First-principles data

* Fe3Ru (space group No. 194): LDA calculated band gap 0.0 eV